First-principles data

Formula & System & Functional & Remark & Result \\
\hline
second activated complex formed as HBr splits the indium–nitrogen bond of InCl$_{2}$(H$_{2}$O)-NH$_{2}$ (a cluster mimicking InN) in aqueous solution & 3 further explicit waters, etchant at 1 mol/L, its parts already together, a path on which the metal first binds the new group; at this point: In-N breaks & B3LYP-D4/C-PCM & - & In-N distance (bond to the leaving group) 3.024 Å; magnitude of the imaginary frequency 143 cm-1 \\
gaseous In(NMe2)2⁺ & singlet, cation of: bis(dimethylamido)indium & ωB97X-D3(BJ) & a ground state's spin is unsure & In-N distance (center to ligand) 1.921 Å; N-In-N angle 174 degrees \\
gaseous In(NEtMe)3 & name: tris(ethylmethylamido)indium & ωB97X-D3(BJ) & - & In-N distance (center to ligand) 2.024 Å; smallest N-In-N angle 110 degrees; largest N-In-N angle 130 degrees \\
intermediate of the InCl$_{2}$(H$_{2}$O)-NH$_{2}$ + H$_{3}$PO$_{4}$ reaction (InN cluster model, In–N cleavage, in water) & 3 further explicit waters, etchant at 1 mol/L, a path on which the metal first binds the new group; at this point: with the bond whole and a new group other than water on the metal & B3LYP-D4/C-PCM & - & In-N distance (bond to the leaving group) 2.255 Å \\
third TS of the aqueous In(OH)$_{2}$(H$_{2}$O)-NHIn(OH)$_{2}$(H$_{2}$O) + H$_{3}$PO$_{4}$ reaction (In-N bond-breaking pathway, cluster model of InN) & 3 further explicit waters, etchant at 1 mol/L, a path on which the metal first binds the new group; at this point: In-N breaks and H transfer & B3LYP-D4/C-PCM & - & In-N distance (bond to the leaving group) 3.021 Å; magnitude of the imaginary frequency 143 cm-1 \\
the first transition state in the aqueous cleavage of the In-N bond of InCl2(H2O)-NH2 (a cluster model of InN) by HF & 3 further explicit waters, etchant at 1 mol/L, a path on which the metal first binds the new group; at this point: In-F forms & B3LYP-D4/C-PCM & - & In-N distance (bond to the leaving group) 2.194 Å; magnitude of the imaginary frequency 85 cm-1; In-F distance (forming bond) 3.038 Å; angle between the forming bond and the bond to the leaving group 60 degrees \\
In(OH)$_{2}$(H$_{2}$O)-NH$_{2}$(aq) & before any attack on the bond shown by the dash, its lowest tautomer has a proton moved & B3LYP-D4/C-PCM & - & In-N distance (bond to the leaving group) 2.239 Å \\
gas-phase ligand-exchange reaction In(CH$_{3}$)$_{3}$ + SiH$_{3}$N(CH$_{3}$)$_{2}$ → In(N(CH$_{3}$)$_{2}$)(CH$_{3}$)$_{2}$ + SiH$_{3}$CH$_{3}$ & - & ωB97X-D3(BJ) & - & In-N distance (new bond in the first product) 2.02 Å; In-N Mayer bond order (new bond in the first product) 0.99; Hirshfeld charge on the In in the first product 0.60 e; Si-C distance (new bond in the second product) 1.87 Å; Si-C Mayer bond order (new bond in the second product) 1.10; Hirshfeld charge on the Si in the second product 0.31 e \\
intermediate in the aqueous cleavage of the In-N bond of [In(OH)3-NH2]⁻ (a cluster model of InN in an alkali) by HF & 3 further explicit waters, etchant at 1 mol/L, a path on which the metal first binds the new group; at this point: with the bond whole and a new group other than water on the metal & B3LYP-D4/C-PCM & - & In-N distance (bond to the leaving group) 2.310 Å; In-F distance (new bond) 2.151 Å; angle between the new bond and the bond to the leaving group 175 degrees \\
first transition state for In-N bond cleavage by HF with H$_{3}$O⁺ in the InN cluster model In(OH)F(H$_{2}$O)-NHIn(OH)$_{2}$(H$_{2}$O) in water & 3 further explicit waters, etchant at 1 mol/L, its parts already together, a path on which the metal first binds the new group; at this point: In-F forms & B3LYP-D4/C-PCM & - & In-N distance (bond to the leaving group) 2.146 Å; magnitude of the imaginary frequency 93 cm-1; In-F distance (forming bond) 2.889 Å; angle between the forming bond and the bond to the leaving group 77 degrees \\
gaseous [In(NMe2)]2 & - & PBE0-D3(BJ) & - & In-N distance (centre to ligand) 2.347 Å; intrinsic atomic orbital charge on the central In 0.37 e; Bader charge on the central In 0.62 e; distance between the two central atoms 3.584 Å \\
second transition state in the aqueous oxidation of the In-N bond of InCl2(H2O)-NH2 (a cluster model of InN) by H2O2 & 3 further explicit waters, etchant at 1 mol/L, multistep oxidation; at this point: In-O forms, N-O forms, In-N breaks and O-O breaks & B3LYP-D4/C-PCM & - & In-N distance (bond to the leaving group) 3.437 Å; magnitude of the imaginary frequency 420 cm-1; In-O distance (forming bond) 2.282 Å; angle between the forming bond and the bond to the leaving group 83 degrees \\
TS2 (In–N bond cleavage, InN model cluster In(OH)F(H$_{2}$O)-NHIn(OH)$_{2}$(H$_{2}$O), aqueous HF + H$_{3}$O⁺ etchant) & 3 further explicit waters, etchant at 1 mol/L, its parts already together, a path on which the metal first binds the new group; at this point: In-N breaks and H transfer & B3LYP-D4/C-PCM & - & In-N distance (bond to the leaving group) 3.014 Å; magnitude of the imaginary frequency 159 cm-1 \\
gaseous In(hmds)⁻ & doublet, anion of: (bis(trimethylsilyl)amido)indium & ωB97X-D3(BJ) & - & In-N distance 2.297 Å \\
the intermediate in the aqueous cleavage of the In-N bond of InCl2(H2O)-NH2 (a cluster model of InN) by HF & 3 further explicit waters, etchant at 1 mol/L, a path on which the metal first binds the new group; at this point: with the bond whole and a new group other than water on the metal & B3LYP-D4/C-PCM & - & In-N distance (bond to the leaving group) 2.260 Å; In-F distance (new bond) 2.099 Å; angle between the new bond and the bond to the leaving group 167 degrees \\
gas-phase proton-transfer reaction In(CH$_{3}$)$_{3}$ + N$_{2}$H$_{4}$ → In(NH$_{2}$NH)(CH$_{3}$)$_{2}$ + CH$_{4}$ & - & ωB97X-D3(BJ) & - & In-N distance (new bond in the first product) 2.03 Å; In-N Mayer bond order (new bond in the first product) 1.03; Hirshfeld charge on the In in the first product 0.61 e; H-C distance (new bond in the second product) 1.10 Å; H-C Mayer bond order (new bond in the second product) 1.00 \\
gaseous In(NMe2)2 & - & PBE0-D3(BJ) & - & In-N distance (centre to ligand) 2.110 Å; intrinsic atomic orbital charge on the central In 0.55 e; Bader charge on the central In 0.89 e \\
gaseous In(NEt2) & - & PBE0-D3(BJ) & - & In-N distance (centre to ligand) 2.115 Å; intrinsic atomic orbital charge on the central In 0.34 e; Bader charge on the central In 0.58 e \\
intermediate of the In(OH)$_{2}$(H$_{2}$O)-NHIn(OH)$_{2}$(H$_{2}$O) + HF reaction (InN cluster model, In–N cleavage, in water) & 3 further explicit waters, etchant at 1 mol/L, a path on which the metal first binds the new group; at this point: with the bond whole and a new group other than water on the metal & B3LYP-D4/C-PCM & - & In-N distance (bond to the leaving group) 2.205 Å; In-F distance (new bond) 2.096 Å; angle between the new bond and the bond to the leaving group 91 degrees \\
the second transition state in the aqueous cleavage of the In-N bond of In(OH)2(H2O)-NH2 (a cluster model of InN) by HCl & 3 further explicit waters, etchant at 1 mol/L, its parts already together, a path on which the metal first binds the new group; at this point: In-N breaks & B3LYP-D4/C-PCM & - & In-N distance (bond to the leaving group) 2.991 Å; magnitude of the imaginary frequency 161 cm-1 \\
gaseous In(acnac) & acnac: 4-methylamino-3-penten-2-onato & PBE0-D3(BJ) & - & In-N distance (centre to ligand) 2.305 Å; In-O distance (centre to ligand) 2.188 Å; intrinsic atomic orbital charge on the central In 0.42 e; Bader charge on the central In 0.69 e \\
the first transition state in the aqueous cleavage of the In-N bond of In(OH)F(H2O)-NHIn(OH)2(H2O) (a cluster model of InN) by HCl & 3 further explicit waters, etchant at 1 mol/L, its parts already together, a path on which the metal first binds the new group; at this point: In-Cl forms & B3LYP-D4/C-PCM & - & In-N distance (bond to the leaving group) 2.180 Å; magnitude of the imaginary frequency 48 cm-1; In-Cl distance (forming bond) 3.411 Å; angle between the forming bond and the bond to the leaving group 144 degrees \\